DFT results

freestanding Hf₀.₅Zr₀.₅O₂ membrane with (101) faces and 8 cation layers, derived from the polar oIII polymorph (Pca2_1), polar c axis, alternating Hf/Zr planes, 1 × (O → NH) per 37 Å² surface cell on each side by one-shot HSE06 on r2SCAN+rVV10 orbitals and geometries (remark: not checked against measurements; sensitive to the arrangement of H; the k-mesh can miss a band edge) → electron affinity E_vac − E_C (bulk E_C, surface with positive bound polarization charge) 0.43 eV, χ (bulk CBM, P⁻ surface) 2.02 eV
a free-standing (100) film of 6 cation layers cut from rutile (P42/mnm) SnO2, 2×1 cell, with 1 × (O replaced by 2 Cl) on each face per 30 Å² cell by one-shot HSE06 on r2SCAN+rVV10 orbitals and geometries (remark: not checked against measurements; a one-shot gap may be too wide; the k-mesh can miss a band edge) → electron affinity measured from the bulk E_C to the mean of the two surface vacuum levels 6.72 eV
unsupported 8-cation-layer slab model of the rutile (P42/mnm) TiO₂ (100) surface, clean slab by r2SCAN+rVV10 (remark: not checked against measurements; the k-mesh can miss a band edge) → electron affinity measured from the bulk E_C to the mean of the two surface vacuum levels 5.50 eV
a free-standing (110) film of 12 cation layers cut from rock salt (Fm-3m) ZnO, bare by one-shot HSE06 on r2SCAN+rVV10 orbitals and geometries (remark: not checked against measurements; the k-mesh can miss a band edge) → electron affinity measured from the bulk E_C to the mean of the two surface vacuum levels 3.89 eV
a free-standing (-111) film of 5 cation layers cut from monoclinic (P21/c) ZrO2, at -1.5% biaxial strain, bare by one-shot HSE06 on r2SCAN+rVV10 orbitals and geometries (remark: not checked against measurements; the k-mesh can miss a band edge) → electron affinity measured from the bulk E_C to the mean of the two surface vacuum levels 2.67 eV
freestanding HfO₂ membrane with (100) faces and 6 cation layers, derived from the polar oIII polymorph (Pca2_1), top and bottom surfaces each with 2 adsorbed HCl per 25 Å² cell, polar direction c by one-shot HSE06 on r2SCAN+rVV10 orbitals and geometries (remark: not checked against measurements; sensitive to the arrangement of H; the k-mesh can miss a band edge) → electron affinity measured from the bulk E_C to the mean of the two surface vacuum levels 3.32 eV
(0001) slab in vacuum with 3 cation layers cleaved from bulk wurtzite GaN (space group P6_3mc), 2×2 in-plane cell, positive termination decorated with F⁻ and negative termination with H⁺, 3 of each per 35 Å² by HSE06 on r2SCAN+rVV10 geometries (remark: not checked against measurements; sensitive to the arrangement of H; the k-mesh can miss a band edge) → electron affinity E_vac − E_C (bulk E_C, surface with positive bound polarization charge) 4.84 eV, χ (bulk CBM, P⁻ surface) 1.63 eV
free-standing (10-10) film of 2 cation layers cut from hexagonal (P-3m1) La2O3, indexing cell: 3.9 × 3.9 × 6.1 Å, adsorbates: none by r2SCAN+rVV10 (remark: not checked against measurements; it may have no barrier to the lower form; only metastable; the k-mesh can miss a band edge) → electron affinity measured from the bulk E_C to the mean of the two surface vacuum levels 1.68 eV
isolated slab of 8 cation layers cleaved from bulk Fm-3m fluorite CeO₂ parallel to (110), 42 Å² surface cell, 2 O swapped for NH on each of the top and bottom faces by HSE06 on r2SCAN+rVV10 geometries (remark: not checked against measurements; sensitive to the arrangement of H; the k-mesh can miss a band edge) → electron affinity measured from the bulk E_C to the mean of the two surface vacuum levels 2.71 eV
free-standing α-Al₂O₃(01-12) slab (corundum, R-3c) with 8 cation layers, hkl in the 4.8 × 4.8 × 13.0 Å cell setting, 1 HCl/24 Å² adsorbed on each face by r2SCAN+rVV10 (remark: not checked against measurements; sensitive to the arrangement of H; the k-mesh can miss a band edge) → electron affinity measured from the bulk E_C to the mean of the two surface vacuum levels 1.92 eV
free-standing β-Ga₂O₃ (001) slab (C2/m phase) with 6 cation layers, indices based on a 12.2 × 3.0 × 5.8 Å unit cell, 2×1 supercell, coverage of 2 HF per 37 Å² on each side by one-shot HSE06 on r2SCAN+rVV10 orbitals and geometries (remark: not checked against measurements; sensitive to the arrangement of H; the k-mesh can miss a band edge) → electron affinity measured from the bulk E_C to the mean of the two surface vacuum levels 5.28 eV